Simulation summary

[r²SCAN+rVV10] monoclinic Rb3Ac2NpSe6 (C2/m, No. 12): conduction-band density-of-states effective mass = 0.86 m₀, effective density of states for electrons at T = 300 K = 2e+19 cm^-3, energy offset of the next same-spin conduction band = 0.12 eV, energy of the opposite-spin conduction band minimum above the CBM = 0.14 eV, hole effective mass m_h* = 9.2 m₀, m_h* (DOS) = 3.2 m₀